Simulation summary

* CuAu₂Ag₆Sn₃ (No. 12): DFT-LDA (remark: doubtful: it includes the strain energy of another functional's geometry) AuAg₂Sn–CuAg₂Sn mixing energy (P4/mmm endmembers as reference) 5.062 meV per atom